Formula; Space group; System; experiment; Functional; Remark; E_form [eV atom⁻¹]
YAu2Si2; I4/mmm; -; -; MACE-MPA-0 (machine-learned potential); -; -0.6
RuCo; R-3m; -; -; GGA-PBEsol; doubtful: it includes the strain energy of another functional's geometry; 0.2
HgCdO2; R3m; -; -; GGA-PBEsol; -; -0.6
Mg2Cd2CaZnS6; Cm; -; -; LDA; doubtful: it includes the strain energy of another functional's geometry; -1.2
Mn2PtNi5; P4/mmm; -; -; PET-OMat-S (machine-learned potential); -; -0.2
HfSnS4; P-4m2; -; -; GGA-PBE; doubtful: it includes the strain energy of another functional's geometry; -0.7
ScInSi2O7; C2; -; -; SevenNet-l3i5 (machine-learned potential); -; -2.7
BaSrRu2O6; Imm2; -; -; r²SCAN; doubtful: it includes the strain energy of another functional's geometry; -2.0
Y3Sc2GaN6; P2/m; -; -; LDA; doubtful: it includes the strain energy of another functional's geometry; -1.8
La2MnSn4; Cmmm; -; -; GGA-PBE; -; -0.3
WTiS2Te2; P-6m2; -; -; PBE+D3(BJ); -; -0.7
InGaNAs; P3m1; -; -; PET-MAD-S 1.6 (machine-learned potential); -; 0.1
Mn2NiCu; R3m; -; -; LDA; doubtful: it includes the strain energy of another functional's geometry; 0.0
CuCl; Fm-3m; -; CuCl (zincblende, F-43m): formation enthalpy -134.7 kJ/mol, or -0.698 eV/atom (298 K); GGA-PBEsol; -; -0.2
Zn4S2SeTe; P3m1; P3m1 site ordering, fraction of unlike pairs = 30%; -; LDA; doubtful: it includes the strain energy of another functional's geometry; -0.6
Ga2AlAs3; P63mc; -; -; PBE+D3(BJ); -; -0.3